First-principles data

Compound; Symmetry; Case; Functional; Lowest optical phonon at the zone centre (negative if imaginary) [cm⁻¹]
LiSbTe₂; P3̄m1; -1% [0001] uniaxial strain; DFT (PBEsol); 72.23
Si2GeSn; P-4m2; +2% biaxial strain in the (001) plane, other dimensions held; revPBE; 86.50